Computed values

tetragonal Mg4RhZn (I422, No. 97) by r²SCAN => density 3.98 g/cm^3, cohesive energy 2.59 eV per atom, DOS(EF) 0.535 per eV per atom
tetragonal Ti6CuAg2 (I4/mmm, No. 139) by r²SCAN => density 6.35 g/cm^3, E_hull (compound itself excluded from the hull) 0 meV/atom, cohesive energy 4.25 eV per atom, DOS(EF) 0.53 per eV per atom
Mg2Pt3O8 (R3m) by r²SCAN => density 7.97 g/cm^3, E_hull (compound itself excluded from the hull) 57 meV/atom, cohesive energy 4.64 eV per atom
rhombohedral Sc2NbMo2C4H (R-3m, No. 166) by GGA-PBEsol => density 6.47 g/cm^3, E_hull (compound itself excluded from the hull) 94 meV/atom, DOS(EF) 0.43 per eV per atom
Ti4N5 (I4/m) by r²SCAN => density 4.74 g/cm^3, E_hull (compound itself excluded from the hull) 43 meV/atom, cohesive energy 6.47 eV per atom, DOS(EF) 0.22 per eV per atom
orthorhombic Ga5AsN6 (Cmc2_1, No. 36) by r2SCAN+rVV10 => density 5.78 g/cm^3, E_hull (compound itself excluded from the hull) 88 meV/atom, cohesive energy 4.43 eV per atom
Cu4Ti3O8 (R32) by r2SCAN+U => density 4.92 g/cm^3
LuTa2N2 (P-3m1) by r²SCAN => density 14.33 g/cm^3, E_hull (compound itself excluded from the hull) 139 meV/atom, cohesive energy 7.27 eV per atom, DOS(EF) 0.53 per eV per atom
MgNiO3 (R-3) by r2SCAN+U+rVV10 => density 4.72 g/cm^3, E_hull (compound itself excluded from the hull) 78 meV/atom
hexagonal Li2O2 (P63/mmc) by r2SCAN+rVV10 => density 2.42 g/cm^3, E_hull (compound itself excluded from the hull) -46 meV/atom, cohesive energy 3.80 eV per atom [observed: density = 2.31 g/cm³ (hexagonal, 298 K)]
tetragonal GeVO4 (I4_1md, No. 109) by r2SCAN+U => density 5.43 g/cm^3, E_hull (compound itself excluded from the hull) -1 meV/atom
triclinic CuCdBe2AlTe5 (P1, No. 1) by r2SCAN+rVV10 => density 5.41 g/cm^3, E_hull (compound itself excluded from the hull) 24 meV/atom, cohesive energy 3.37 eV per atom
CsSbS2 (C2/c) by r2SCAN+rVV10 => density 3.73 g/cm^3, E_hull (compound itself excluded from the hull) 27 meV/atom, cohesive energy 3.30 eV per atom
Sn2GeOsS4 (P1) by r²SCAN => density 6.05 g/cm^3, cohesive energy 4.15 eV per atom
tetragonal TlCuCd2Sb2S6 (I-42m, No. 121) by r²SCAN => density 5.08 g/cm^3, E_hull (compound itself excluded from the hull) 14 meV/atom, cohesive energy 3.07 eV per atom
Cs3AsTe3 (P213) by r2SCAN+rVV10 => density 4.17 g/cm^3, E_hull (compound itself excluded from the hull) 38 meV/atom, cohesive energy 2.76 eV per atom
cubic Sc2TcBe (Fm-3m, No. 225) by r²SCAN => density 4.96 g/cm^3, E_hull (compound itself excluded from the hull) 112 meV/atom, cohesive energy 4.66 eV per atom, DOS(EF) 0.79 per eV per atom
Cd4BeTe5 (I-4) by r2SCAN+rVV10 => density 5.74 g/cm^3, E_hull (compound itself excluded from the hull) 11 meV/atom, cohesive energy 2.65 eV per atom
trigonal TiCl2 (P-3m1, No. 164) by optB86b-vdW => density 3.43 g/cm^3, E_hull (compound itself excluded from the hull) 110 meV/atom, DOS(EF) 0.76 per eV per atom [observed: density = 3.13 g/cm³ (298 K, printed as relative density)]
NaLi7Mg4Cd4Bi8 (Cm) by r2SCAN+rVV10 => density 6.00 g/cm^3, E_hull (compound itself excluded from the hull) 35 meV/atom, cohesive energy 2.28 eV per atom
AgAlO2 (Pna21) by r²SCAN => density 5.44 g/cm^3, E_hull (compound itself excluded from the hull) 83 meV/atom, cohesive energy 5.13 eV per atom
alpha-BeO by GGA-PBEsol => density 3.02 g/cm^3 [observed: density = 3.01 g/cm³ (theoretical density)]
orthorhombic TaW2B3 (Cmcm, No. 63) by r2SCAN+D4 => density 15.25 g/cm^3, E_hull (compound itself excluded from the hull) 6 meV/atom, DOS(EF) 0.33 per eV per atom
rhombohedral Y2In2Te3Se (R3m, No. 160) by r²SCAN => density 5.52 g/cm^3, E_hull (compound itself excluded from the hull) 47 meV/atom, cohesive energy 4.04 eV per atom
orthorhombic PtGa (Pnma, No. 62) by r²SCAN => density 13.10 g/cm^3, E_hull (compound itself excluded from the hull) -73 meV/atom, cohesive energy 4.95 eV per atom, DOS(EF) 0.25 per eV per atom
Bi2S5 (Ama2) by r2SCAN+rVV10 => density 5.08 g/cm^3, E_hull (compound itself excluded from the hull) 128 meV/atom, cohesive energy 3.12 eV per atom
orthorhombic TiOF (Pmn2_1, No. 31) by r²SCAN => density 3.96 g/cm^3, E_hull (compound itself excluded from the hull) 34 meV/atom, cohesive energy 6.15 eV per atom [observed: TiOF (rutile, P42/mnm): density = 4.22 g/cm³ (X-ray density, X-ray cell)]
orthorhombic CaRhSn2 (Cmcm, No. 63) by r²SCAN => density 7.11 g/cm^3, E_hull (compound itself excluded from the hull) -31 meV/atom, cohesive energy 4.21 eV per atom, DOS(EF) 0.35 per eV per atom
rhombohedral TlTbTe2 (R-3m, No. 166) by r2SCAN+rVV10 => density 7.48 g/cm^3, E_hull (compound itself excluded from the hull) -54 meV/atom [observed: density = 7.31 g/cm³ (α-NaFeO2 type, X-ray density)]
monoclinic TaBeB (C2/m, No. 12) by r²SCAN => density 11.25 g/cm^3, E_hull (compound itself excluded from the hull) 33 meV/atom, cohesive energy 6.68 eV per atom, DOS(EF) 0.07 per eV per atom
monoclinic Cs3AlBi2 (P2_1/c, No. 14) by r2SCAN+rVV10 => density 4.99 g/cm^3, E_hull (compound itself excluded from the hull) 21 meV/atom, cohesive energy 2.35 eV per atom
cubic CaIn2O4 (Fd-3m, No. 227) by r²SCAN => density 5.55 g/cm^3, E_hull (compound itself excluded from the hull) 15 meV/atom, cohesive energy 4.84 eV per atom